Simulation summary

Compound	Case	Theory	Remark	Outward translational energy of desorbed AlF3 (estimated, 13.73 eV recoil) [eV]
rearranged form of amorphous Al2O3 with OH, then modified (added HF: 7.2 per nm²)	recoil ejection of AlF2 from the surface, kick along the outward normal to the group AlF2 as a whole, which has 1 Al-O and 2 Al-F bonds to the surface and whose Al lies 1.99 Å below the highest atom, 1.11 nm² cell at 0 K	r2SCAN molecular dynamics	not checked against measurements; a learned potential made the glass	4.75